Formula  Case  Method  Remark  Rise of the SiCl3 (at 23.68 fs) [Å]  Rise of the SiCl3 (at 51.5 fs) [Å]  Rise of the SiCl3 (at 87.27 fs) [Å]  Rise of the SiCl3 (at 158.82 fs) [Å]  Rise of the SiCl3 (at 425.12 fs) [Å]
initially bare Si(100), with buckled dimers (p(2×2)), then modified (added Cl: 8.5 per nm²)  recoil ejection of SiCl3 from the surface, kick along the outward normal to the group SiCl3 as a whole, which has 1 Si-Si bond to the surface and whose Si lies 1.35 Å below the highest atom, 1.18 nm² cell at 0 K, one trajectory after a recoil of 3.378 eV  r2SCAN molecular dynamics  may be off, as the trajectory didn't conserve energy well  0.5  1.01  1.51  2.01  2.51